Q: What does r²SCAN give for the indium aluminum nitride InAl2N3 (space group P63mc, hexagonal)?
A: The G is 93 GPa and the Young's modulus is 238 GPa.